| Formula | Space group | Case | Theory | Remark | Result |
|---|---|---|---|---|---|
| pristine Mo(110) | - | band of the C-H stretch of CH bonded to two C and N (2 modes per cell) at the reacting site after the step SiH3(NiPr2) → SiH3* + NiPr2*, cell area 1.1 nm² | r2SCAN+rVV10 | such values missed their lab check in r2SCAN+rVV10; the product may have lower forms | lowest harmonic frequency in the band 2665 cm^-1; harmonic wave number of the uppermost mode in the band 2679 cm^-1 |
| zircon-type HfSiO$_{4}$ | - | Sc on the Hf site (ScHf), spin-polarized, total moment 2 μB at charge state +1 and 1 μB at charge state 0 | DD-r2SCAN | the same atoms are lower as another defect | (0/1+) CTL above the VBM 0.88 eV; (0/1+) CTL below the CBM 7.70 eV |
| hydroxyl-terminated bixbyite In$_{2}$O$_{3}$(111) with 3.4 bridging OH groups per square nanometer | - | surface O atom (bonded to In, and to Ti of the adsorbate; 0.7 Å above the adsorbate-free surface's top heavy atom) beside the adsorbed product of the step O-H* + Ti(NMe2)4 → O-Ti(NMe2)3* + HNMe2, surface concentration Γ = 0.56 nm⁻² | r2SCAN+rVV10 | the product may have lower forms | length of the O–In bond 2.16 angstrom; surface–adsorbate O–Ti bond length 1.71 angstrom |
| hydroxylated monoclinic HfO$_{2}$ (001) facet with 7.6 μ-OH groups per nm² | - | C atom (in C4HF6; bonded to H, F and 2 C) of reacted hexafluorobutadiene (turned into C4HF6 (with H from the slab, on Hf and O)), surface concentration Γ = 0.95 nm⁻² | HSE06 ΔSCF on r2SCAN+rVV10 geometries | its lab check passed, but had no case like this; other products may be lower | C 1s binding energy (referenced to the vacuum level of the adsorbate-free surface, calibrated to one measured line) 293.20 eV |
| bare W(110) surface | - | surface W atom (bonded to 10 W, and to N of the adsorbate; 0.1 Å above the adsorbate-free surface's top heavy atom; one of 2 alike) beside the adsorbed product of the step NMe2* → MeN=CH2* + H* (earlier: NMe2 is adsorbed alone), surface concentration Γ = 0.88 nm⁻² | r2SCAN+rVV10 | the product may have lower forms | minimum bond distance r$_{min}$(W–W) 2.71 angstrom; largest bond length d(W–W) 3.19 angstrom; surface–adsorbate W–N bond length 2.22 angstrom |
| amorphous 1:4:1 indium-gallium-zinc oxide | - | O atom (bonded to 2 Ga and 1 Zn at 1.83 to 1.95 Å), pristine structure from quench run 6 | HSE06 on r2SCAN geometries | such values missed their lab check; a learned potential made the glass | ¹⁷O quadrupolar coupling constant C_Q 5.37 MHz |
| amorphous In-Zn oxide (In:Zn = 1:1) | - | O atom (bonded to 3 In and 1 Zn; 3.50 Å from the defect) at an O vacancy holding two H (charge +2; as one H on metal and a hydroxyl; the missing O was bonded to 3 In and 1 Zn; nearest metals Zn at 1.8 Å, In at 2.2 Å, In at 2.3 Å, In at 2.8 Å and In at 3.0 Å) | r²SCAN | such values missed their lab check; a learned potential made the glass | ¹⁷O quadrupolar coupling constant C_Q 3.11 MHz; η$_{Q}$ 0.76 |
| wurtzite ZnO | P6$_{3}$mc | C on the O site (CO), spin-polarized, total moment 0 μB at charge state +4 and 1 μB at charge state +3 | r2SCAN + one-dimensional multiphonon theory with HSE06 coupling | the same atoms are lower as another defect; one charge is never the lowest (negative U); an unsure charge correction; from an extrapolated curve; near or past the s-wave limit, so it only shows fast capture; such values missed their lab check badly, and real capture can be far faster | direct non-radiative multiphonon capture cross-section for electrons at 300 K, defect initially in charge state +4 1.4e-11 cm² |
| aniline adsorbed on bare amorphous Al2O3 | - | molecular adsorption, coverage 0.90 nm⁻² | rev-vdW-DF2//r2SCAN+rVV10 | not checked against measurements; one small patch, and a learned potential made the glass | adsorbate binding energy E$_{b}$ (more negative = stronger binding) -1.62 eV |
| clean AlN(10-10) slab | - | N atom (in C2H8NSi; bonded to 2 C and Si, and to Al of the surface) of reacted SiH3(NMe2) (split into C2H8NSi (on Al and N) and H (on Al)), surface concentration Γ = 1.08 nm⁻² | PBEsol ΔSCF on r2SCAN+rVV10 geometries | not checked against measurements; other products may be lower | core-level N 1s binding-energy shift (relative to N bonded to 2 C and Si in gaseous SiH3(NMe2)) 0.43 eV |
| CHNH$_{2}$* → CNH$_{2}$* + H* step on a θ-CuAl$_{2}$(101) slab with mixed Al/Cu termination | - | - | r2SCAN+rVV10//rev-vdW-DF2 | the same calculation in rev-vdW-DF2 missed its lab check | energy barrier for the surface reaction from the adsorbed initial state 1.33 eV |
| interstitial Sn in amorphous W$_{39}$Si$_{23}$N$_{38}$ | - | initially placed in the largest voids and relaxed, averaged over sites | PBEsol on r2SCAN geometries | the same calculation in r2SCAN missed its lab check; a learned potential made the glass; an estimate, as the glass settled further at some sites; other atoms move most in some hops; the glass settled further at some sites; single hops understate the barrier to diffusion | E$_{sol}$(TS) of the lowest-barrier hop, ref. bulk Sn 3.11 eV |
| a single Mn adatom on monolayer 1T-HfS2 | - | unreacted with the surface | GGA-PBEsol | the same calculation in r2SCAN+rVV10 missed its lab check | energy required to remove the adatom from the surface to vacuum as a free atom 3.41 eV |
| zinc blende SiGe | F-43m | B on the Ge site next to a vacancy on the Ge sublattice (BGe–VGe), ordered alloy, total magnetic moment 0 μB for q = -1 and 1 μB for q = -2, metastable configuration for q = -1 | HSE | the same atoms are lower as another defect; the spin is unsure; the pair isn't bound at some charges; such energies were too low in their lab check | vertical optical emission energy, conduction band to defect, charge -1 before capture 0.27 eV; E$_{abs}$ for electron photoemission to the conduction band from q = -2 (vertical) 0.63 eV; E$_{em}$^vert (h⁺ capture, initial q = -2) 0.47 eV; E$_{abs}$ for hole photoemission to the valence band from q = -1 (vertical) 0.82 eV |
| amorphous 10:1:1 indium-gallium-zinc oxide | - | In atom (neighbours O at 2.06, 2.16, 2.19 and 2.25 Å; H at 1.76 Å; nearest metal Zn at 3.12 Å; 1.76 Å from the defect) at interstitial H (charge -1; as H on metal; nearest metals In at 1.8 Å, In at 2.8 Å, Zn at 2.9 Å, Ga at 3.2 Å and In at 3.2 Å) | HSE06 on r2SCAN geometries | such values missed their lab check, which had only other elements; a learned potential made the glass; usually not the lowest form at this charge; includes a lasting rearrangement of the glass | ¹¹⁵In quadrupolar coupling constant C_Q -290 MHz; η$_{Q}$ 0.47 |
| HfB2 | P6/mmm | Sc migration by the vacancy mechanism, on Hf's site, paired with a vacancy of Hf | optB86b-vdW on r2SCAN geometries | the same calculation in r2SCAN missed its lab check; may not be converged with the cell's size | E$_{a}$ for diffusion at constant c$_{v}$ 6.54 eV |
| a perfect crystal of hcp Ru | - | pulled normal to (20-21) at 0 K with the lateral lattice held and no shear, in its smallest cell, which allows no slip, tension positive | GGA-PBEsol | - | normal component of stress at 18% extension 51.6 GPa; normal component of stress at 21% extension 51.8 GPa; normal component of stress at 21.75% extension 51.6 GPa; normal component of stress at 22.5% extension 51.3 GPa; normal component of stress at 24% extension 50.4 GPa; normal component of stress at 27% extension 47.9 GPa |
| amorphous 4:1:1 indium-gallium-zinc oxide | - | In atom (with a share of the trapped electrons; neighbours O at 2.08, 2.18, 2.21 and 2.23 Å; nearest metal In at 2.99 Å; 1.88 Å from the defect) at an O vacancy with one H 4.0 Å away (charge -1; as H on metal; the missing O was bonded to 4 In; the metals nearest to the vacant site are In at 1.7 Å, In at 1.9 Å, In at 2.0 Å, Zn at 3.7 Å and Ga at 3.8 Å) | r2SCAN ΔSCF | not checked against measurements; a learned potential made the glass; metals trap two of the electrons, and in HSE06 such forms are almost never as stable as charge +1; without the cell's charged background, about 0.2 eV higher per unit of positive charge | ΔBE(In 3d) relative to the In mean in the defect-free film 0.10 eV |
| hydrogenated amorphous silicon, with 10% H (modelled as H12Si108) | - | reaction Si-H + HCl → Si-Cl + H2 of one molecule with one Si-H bond, at one 1.5 Å bond picked for a low product, with the attacked Si bonded to 1 H and 3 Si, and the leaving H to 1 Si | rev-vdW-DF2 on r2SCAN+rVV10 geometries | barely checked against measurements; a learned potential made the glass; some cells of the glass have a lower form; probably about 0.2 eV too low, to judge by coupled cluster on molecules | TS energy (relative to the isolated molecule and bare glass) 0.87 eV |
| O3 adsorbed on GaN(10-10), with one NH2 on each top Ga and one H on each top N | - | coverage 1.01 per nm², intact | r2SCAN+rVV10 | not checked against measurements; at best metastable, as a reacted form is lower in r2SCAN+rVV10 | adsorbate binding energy E$_{b}$ (more negative = stronger binding) -0.72 eV |
| near-interface Si vacancy in Si$_{4}$O$_{5}$N$_{2}$/Si(001) | - | 1.0 Å from interface 1 into the Si, bonds to 1 O and 3 Si | HISS | one site in one model; the same calculation in HSE06 missed its lab check | defect level (+1/0) above E$_{V}$ of silicon 0.70 eV |
| alpha-quartz SiO$_{2}$ | P3$_{2}$21 | As on the Si site next to Zr on the Si site (AsSi–ZrSi), spin-polarized, total moment 0 μB at charge state +1 and 1 μB at charge state 0 | HSE | one charge is never the lowest (negative U); one vibration describes it poorly; such values missed their lab check | S (q = +1, from the q = 0 geometry) 120; effective phonon energy ħΩ in charge state +1, along the +1/0 configuration coordinate 23 meV; S (q = 0, from the q = +1 geometry) 89; effective phonon energy ħΩ in charge state 0, along the +1/0 configuration coordinate 26 meV; emission FWHM at 0 K for hole capture in charge state 0 0.65 eV |
| Pb$_{2}$ZrTiO$_{6}$ | R3m | Ru on the Zr site (RuZr) | DD-RSH-CAM | less sure for a partly filled d or f shell | (2-/1-) CTL above the VBM 2.50 eV; (2-/1-) CTL below the CBM 1.92 eV |
| acac ligand detachment from Rh(acac)3* to give Rh(acac)2* + acac* on Rh(111) with B preadsorbed at 23.5 × 10¹⁴ atoms/cm² | - | 1.57 nm² cell, acac: acetylacetonate | optB88-vdW//rev-vdW-DF2 | the same calculation in rev-vdW-DF2 missed its lab check on clean surfaces' barriers; the layer has a lower arrangement that the search missed; the surface itself rearranges; the search may have missed a lower arrangement of the layer; DFT didn't follow the whole path | transition-state energy relative to the gas-phase reactant -0.93 eV |
| gas-phase reaction Mo(OH)$_{3}$Cl + H$_{2}$O → Mo(OH)$_{4}$ + HCl | - | - | collision-limit rate theory on ωB97M-V//ωB97X-D3(BJ) | this method missed its lab check on rates; no saddle was found, and the real rate may be far lower | common logarithm of an upper bound on the high-pressure-limit reaction probability per collision at 100 °C -9.3; common logarithm of an upper bound on the high-pressure-limit reaction probability per collision at 200 °C -7.2; common logarithm of an upper bound on the high-pressure-limit reaction probability per collision at 300 °C -5.9; common logarithm of an upper bound on the high-pressure-limit reaction probability per collision at 400 °C -4.9 |
| In_2/ML-MoSe$_{2}$ (ML = monolayer) | - | minimum-energy configuration found, non-reacted with the surface | r2SCAN+rVV10 | this method missed its lab check | island binding energy per atom with respect to well-separated adatoms (> 0 if bound) 0.15 eV; adatom detachment energy (one atom, final state an isolated adatom) 0.31 eV; energy released per atom on forming the adsorbed cluster from free gas-phase atoms (positive if exothermic) 1.37 eV |
| Si-I | - | Au on a lattice site next to Bi on a lattice site (AuSi–BiSi), charge -1, spin 1/2, about C1 symmetry, nucleus: Bi with 3 Si at 2.62 Å and 1 Au at 2.78 Å, part of the defect, 3.81 Å from the atom with the most spin | HSE | - | Voronoi spin population of the atom 0.006 electrons; local s-channel spin population (PAW-sphere projection) -0.001 electrons; PAW-sphere p spin population of the atom -0.001 electrons; N$_{d}$↑ − N$_{d}$↓ in the atom's PAW sphere 0.003 electrons |
| prereaction complex for gas-phase formation of MoH(CH$_{2}$CHCHCH$_{2}$)$_{2}$Cl from Mo(CH$_{2}$CHCHCH$_{2}$)$_{2}$ and HCl by oxidative addition (OA) | - | triplet state | PW6B95-D3(BJ)//ωB97X-D3(BJ) | not checked against measurements | enthalpy at 298 K with respect to the infinitely separated reactants -6.1 kJ/mol |
| oxygen vacancy near the a-Al$_{2}$O$_{3}$/β-Ga$_{2}$O$_{3}$(-201) interface | - | β-Ga$_{2}$O$_{3}$ side of interface 1, 1.1 Å deep, site bound to 3 Ga atoms | HISS | one site in one model; not converged with the cell's size; the same calculation in HSE06 missed its lab check | U_eff = E(q+1) + E(q−1) − 2E(q) at q = +1 -0.83 eV |
| gaseous Ge(OH)(iPr-amd) | - | name: (N,N'-diisopropylacetamidinato)(hydroxo)germanium | r2SCAN-D4//ωB97X-D3(BJ) | not checked against measurements | IE_v 7.59 eV; adiabatic ionization potential 7.16 eV |
| gaseous MnCp(CO)(PF3) | - | name: carbonyl(cyclopentadienyl)(trifluorophosphine)manganese | G0W0@ωB97X-D3(BJ)//ωB97X-D3(BJ) | not checked against measurements; a ground state's spin is unsure | electron binding energy of occupied level 19, numbered downward from the highest with degenerate levels taken together 18.0 eV; electron binding energy of occupied level 20, numbered downward from the highest with degenerate levels taken together 18.1 eV; electron binding energy of occupied level 21, numbered downward from the highest with degenerate levels taken together 18.5 eV; electron binding energy of occupied level 22, numbered downward from the highest with degenerate levels taken together 18.7 eV; electron binding energy of occupied level 23, numbered downward from the highest with degenerate levels taken together 18.8 eV; electron binding energy of occupied level 24, numbered downward from the highest with degenerate levels taken together 18.9 eV |
| monoclinic ZrO$_{2}$ | P2$_{1}$/c | F on the O site next to F at an interstitial site (F$_{\mathrm{O}}$–F$_{\mathrm{i}}$), charge +1, spin 1/2, on the O site with 3 Zr at a mean 2.09 Å, about C1 symmetry, nucleus: Zr with 7 O at 2.06 to 2.32 Å and 1 F at 2.18 Å, 2.24 Å from the atom with the most spin | DD-PBE0 on HSE06 geometries | the isotropic part is numerically unsure by about 3 MHz; the isotropic part lacks core polarization | a$_{iso}$(⁹¹Zr) 2.67 MHz |